{"compound": "Co2TiWO8", "space_group": "Amm2", "method": "PBEsol", "remark": "not the ground state", "calculated band gap [eV]": 0.00}
{"compound": "AlBN2", "space_group": "P-4m2", "system": "shear strain of +1.2% between the [100] and [001] directions", "method": "GW (G0W0@PBE)", "calculated band gap [eV]": 4.52}